Calculated properties

We ran PBEsol ΔSCF on r2SCAN+rVV10 geometries on a surface Ru atom (bonded to 9 Ru, and to N and Ta of the adsorbate; 0.2 Å above the adsorbate-free surface's top heavy atom; one of 3 alike) beside the adsorbed product of the step Ta(NMe2)5 → Ta(NMe2)4* + NMe2* on uncovered (0001) face of ruthenium (adsorption density 0.99 nm⁻²) (remark: its lab check passed, but had no case like this; the product may have lower forms) and found that its core-level Ru 3d5/2 binding energy (from the Fermi level, calibrated to one measured line) is 279.84 eV and its core-level Ru 3d5/2 binding-energy shift (relative to the substrate's own line) is -0.15 eV.